Computed values

Q: What does r2SCAN give for interstitial O in loosely packed, low-density amorphous InGaZnO$_4$ (5.53 g/cm³) (at a site where it rests at charge 0 as a peroxide ion, with O bonded to Zn at 2.06 Å, Ga at 2.23 Å, In at 2.43 Å, and O bonded to Zn at 2.03 Å, In at 2.19 Å) (remark: a learned potential made the glass; not checked against measurements, and a related check on crystals missed; a single hole may be bound too weakly; one site in one model)?
A: The E$_{CBM}$ - E(0/-) is 0.75 eV, the E$_{CBM}$ - E(-/2-) is 0.73 eV, the E(0/-) - E$_{VBM}$ is 0.78 eV and the E(-/2-) - E$_{VBM}$ is 0.80 eV.